Computed values

We ran PBEsol on the band of the bend of OH bonded to Si (the higher in wavenumber of 2 such; one mode per cell) at the reacting site before the step Hf-O-H* + AlMe3 → Hf-O-AlMe2* + CH4 (earlier: HfCl4 binds at O-H and loses Cl as HCl, then H2O replaces the grafted group's Cl with OH, releasing HCl (three times)) on α-cristobalite SiO₂(101) surface with 4.9 single silanol groups per nm² (1.6 nm² cell) (remark: such values missed their lab check in r2SCAN+rVV10) and found that its harmonic wavenumber is 1108 1/cm.